Relaxed structures from a DFT study of Ga on Ge's site in GeO2 (P42/mnm)

They can include metastable forms and reference structures, such as a clean host or a free molecule. Learned potentials proposed many of the starting structures, and made any amorphous part.

A periodic cell (GaGe47O96, net moment 1 μB), relaxed in HSE06:
144
Lattice="0 8.8233 8.6103 8.8233 0 -8.6103 0 8.8233 -8.6103" pbc="T T T"
O 7.472 7.497 -14.362
O 7.972 5.28 -12.919
Ge 6.615 6.624 -12.916
O 5.276 7.978 -12.923
O 7.986 9.66 -12.91
Ge 6.628 11.019 -12.915
Ge 8.818 4.414 -11.48
O 7.472 7.472 -11.477
Ge 4.411 8.821 -11.484
Ge 8.82 8.827 -11.455
O 5.771 10.17 -11.484
O 7.476 11.876 -11.484
O 7.964 5.264 -10.041
Ge 6.615 6.617 -10.044
O 5.266 7.969 -10.047
O 3.56 9.677 -10.049
O 7.968 9.678 -10.035
Ge 6.616 11.03 -10.043
O 5.272 12.375 -10.047
O 7.97 14.087 -10.049
O 7.475 3.046 -8.594
O 5.756 5.766 -8.611
O 3.051 7.476 -8.614
O 7.47 7.47 -8.609
Ge 4.405 8.821 -8.613
O 5.762 10.175 -8.61
O 7.472 11.884 -8.61
Ge 4.413 13.234 -8.61
Ge 6.522 2.302 -7.175
O 5.233 3.591 -7.178
O 3.547 5.276 -7.177
O 7.961 5.263 -7.177
Ge 2.197 6.626 -7.169
Ge 6.612 6.622 -7.175
O 5.262 7.968 -7.177
O 3.559 9.675 -7.172
O 7.97 9.676 -7.175
Ge 2.22 11.033 -7.188
Ge 6.617 11.03 -7.176
O 5.266 12.381 -7.17
O 7.972 14.087 -7.172
Ge 6.614 15.427 -7.188
O 7.935 0.888 -7.109
O 0.87 7.953 -7.115
O 5.766 1.356 -5.752
O 7.467 3.057 -5.752
O 1.327 10.175 -5.752
O 3.059 3.068 -5.739
Ge 4.39 4.433 -5.729
O 1.362 5.752 -5.726
O 5.756 5.765 -5.739
O 3.071 7.461 -5.726
O 7.467 7.468 -5.742
Ge 0.071 8.753 -5.681
Ge 4.412 8.821 -5.739
O 5.762 10.175 -5.743
O 3.053 11.875 -5.742
O 7.472 11.885 -5.743
Ge 4.412 13.234 -5.741
O 5.772 14.594 -5.742
O 3.564 0.857 -4.31
Ge 2.206 2.208 -4.302
O 0.85 3.56 -4.303
O 5.268 3.555 -4.313
O 3.56 5.263 -4.292
O 7.966 5.259 -4.31
Ge 2.224 6.6 -4.293
Ge 6.615 6.617 -4.302
O 0.876 7.948 -4.258
O 5.264 7.973 -4.303
O 3.544 9.674 -4.309
O 7.968 9.678 -4.319
Ge 2.2 11.031 -4.306
Ge 6.619 11.028 -4.31
O 0.845 12.371 -4.313
O 5.266 12.38 -4.313
O 3.563 14.083 -4.313
O 3.063 3.062 -2.868
Ge 4.422 4.401 -2.864
O 1.356 5.757 -2.862
O 5.761 5.76 -2.868
O 3.066 7.467 -2.862
O 7.463 7.464 -2.877
Ge 4.41 8.828 -2.87
Ge 8.82 8.827 -2.879
O 1.351 10.175 -2.867
O 5.748 10.186 -2.88
O 3.058 11.882 -2.873
O 7.461 11.899 -2.88
Ge 0.002 13.236 -2.873
Ge 4.42 13.227 -2.874
O 1.367 14.561 -2.891
O 5.764 14.588 -2.873
O 3.085 16.279 -2.891
O 7.961 9.686 -1.488
Ge 2.198 15.448 -1.454
O 0.89 16.757 -1.53
Ge 2.202 2.208 -1.431
O 0.847 3.561 -1.435
O 3.56 5.263 -1.436
Ge 2.211 6.612 -1.432
Ge 6.615 6.621 -1.431
O 0.855 7.968 -1.425
O 5.262 7.976 -1.435
O 3.559 9.683 -1.43
Ge 2.206 11.032 -1.434
Ge 6.647 11 -1.446
O 0.854 12.38 -1.436
O 5.268 12.379 -1.429
O 3.553 14.094 -1.448
Ga 0.066 17.58 -0.056
O 1.368 1.388 0.012
O 3.077 3.074 -0.004
Ge 0.004 4.414 0.001
O 5.749 5.746 -0.004
O 1.353 5.764 0.002
O 3.06 7.47 0.002
O 7.435 7.455 0.012
Ge 0.002 8.822 0.008
Ge 4.409 8.819 0.001
O 1.354 10.177 0.001
O 5.778 10.172 0.016
O 3.057 11.89 0
Ge 0.003 13.241 -0.002
Ge 4.389 13.258 -0.019
O 1.348 14.596 -0.004
O 0.856 3.564 1.438
O 3.558 5.266 1.44
Ge 2.208 6.615 1.434
O 0.855 7.968 1.435
O 5.259 7.967 1.438
O 3.561 9.686 1.434
Ge 2.201 11.035 1.436
O 0.855 12.384 1.434
Ge 0.006 4.42 2.867
O 1.353 5.764 2.866
O 3.059 7.47 2.866
Ge 0.001 8.822 2.868
Ge 4.403 8.818 2.867
O 1.356 10.179 2.868
Ge 0.002 13.235 2.872
Ge 2.207 6.617 4.301
O 0.854 7.969 4.291
O 1.359 10.183 5.734

A periodic cell (GaGe47O96, charge -1), relaxed in HSE06:
144
Lattice="0 8.8233 8.6103 8.8233 0 -8.6103 0 8.8233 -8.6103" pbc="T T T"
O 7.463 7.462 -14.349
O 7.972 5.267 -12.918
O 5.268 7.971 -12.918
O 7.97 9.676 -12.91
Ge 6.619 11.028 -12.915
Ge 8.82 4.412 -11.482
O 7.471 7.47 -11.481
Ge 4.413 8.819 -11.482
O 5.766 10.173 -11.481
O 7.474 11.881 -11.481
O 3.569 9.677 -10.05
O 5.269 12.378 -10.052
O 7.97 14.078 -10.05
O 7.968 5.269 -10.046
Ge 6.618 6.617 -10.048
O 5.27 7.967 -10.046
O 7.97 9.676 -10.046
Ge 6.616 11.03 -10.046
O 7.473 3.058 -8.612
Ge 4.412 4.411 -8.612
Ge 8.819 4.405 -8.612
O 5.766 5.765 -8.612
O 3.059 7.472 -8.612
O 7.473 7.472 -8.612
Ge 4.406 8.819 -8.612
O 5.766 10.173 -8.612
O 7.474 11.881 -8.612
Ge 6.638 2.185 -7.169
O 5.268 3.555 -7.177
O 3.556 5.267 -7.177
O 7.968 5.269 -7.177
Ge 2.186 6.637 -7.169
Ge 6.618 6.617 -7.175
O 5.27 7.967 -7.177
O 3.569 9.677 -7.173
O 7.97 9.676 -7.177
Ge 2.209 11.031 -7.185
Ge 6.616 11.03 -7.177
O 5.269 12.378 -7.171
O 7.97 14.078 -7.173
Ge 6.615 15.438 -7.185
O 7.95 0.874 -7.118
O 0.875 7.949 -7.118
Ge 0.001 8.823 -5.753
O 5.746 1.363 -5.73
O 3.059 3.058 -5.739
O 7.46 3.078 -5.73
Ge 4.412 4.411 -5.746
Ge 8.82 4.412 -5.741
O 1.364 5.745 -5.73
O 5.765 5.764 -5.739
O 3.079 7.459 -5.73
O 7.471 7.47 -5.742
Ge 4.413 8.819 -5.741
O 1.361 10.183 -5.739
O 5.766 10.173 -5.742
O 3.063 11.885 -5.744
O 7.474 11.881 -5.742
Ge 4.412 13.235 -5.741
O 5.761 14.584 -5.744
Ge 2.206 2.205 -4.301
O 5.265 3.558 -4.305
O 3.56 5.264 -4.305
O 7.972 5.267 -4.305
Ge 2.205 6.618 -4.305
Ge 6.618 6.617 -4.301
O 0.854 7.969 -4.3
O 5.268 7.971 -4.305
O 3.556 9.675 -4.308
O 7.97 9.676 -4.313
Ge 2.206 11.028 -4.312
Ge 6.619 11.028 -4.308
O 0.853 12.379 -4.308
O 5.265 12.382 -4.308
O 3.56 14.087 -4.308
Ge 6.618 15.441 -4.312
O 3.063 3.062 -2.868
Ge 4.412 4.411 -2.872
O 1.35 5.765 -2.87
O 5.761 5.76 -2.868
O 3.058 7.473 -2.87
O 7.463 7.462 -2.874
Ge 0.001 8.823 -2.874
Ge 4.412 8.827 -2.872
O 1.354 10.176 -2.871
O 5.745 10.186 -2.883
O 3.059 11.881 -2.874
O 7.46 11.901 -2.883
Ge 0.004 13.234 -2.872
Ge 4.412 13.235 -2.867
O 1.364 14.568 -2.883
O 5.765 14.588 -2.874
O 3.079 16.283 -2.883
O 7.95 9.697 -1.494
O 0.875 16.772 -1.494
Ge 2.209 2.208 -1.428
O 0.855 3.568 -1.44
O 3.556 5.268 -1.441
Ge 2.208 6.615 -1.436
Ge 6.615 6.614 -1.428
O 0.854 7.969 -1.436
O 5.255 7.969 -1.44
O 3.555 9.679 -1.435
Ge 2.207 11.029 -1.437
Ge 6.638 11.009 -1.444
O 0.856 12.377 -1.435
O 5.268 12.378 -1.436
O 3.556 14.091 -1.436
Ge 2.186 15.46 -1.444
Ga 0.001 0 -0.001
O 1.394 1.393 -0.001
O 3.083 3.082 -0.001
Ge 4.412 4.411 -0.001
O 5.741 5.74 -0.001
O 1.351 5.765 -0.001
O 7.43 7.43 -0.001
O 3.059 7.473 -0.001
Ge 0.001 8.823 -0.001
Ge 4.418 8.827 -0.001
O 1.352 10.174 -0.001
O 5.765 10.173 -0.001
O 3.059 11.881 -0.001
Ge 0.005 13.241 -0.001
O 1.351 14.587 -0.001
O 0.855 3.568 1.438
O 3.556 5.268 1.439
Ge 2.208 6.615 1.433
O 0.854 7.969 1.433
O 5.255 7.969 1.438
O 3.555 9.679 1.433
Ge 2.207 11.029 1.435
O 0.856 12.377 1.433
O 1.35 5.765 2.868
O 3.058 7.473 2.868
Ge 0.001 8.823 2.872
Ge 4.412 8.827 2.87
O 1.354 10.176 2.868
Ge 0.004 13.234 2.87
Ge 2.205 6.618 4.302
O 0.854 7.969 4.297
O 3.556 9.675 4.305
O 0.853 12.379 4.305
O 1.361 10.183 5.736
Ge 0.001 8.823 5.751
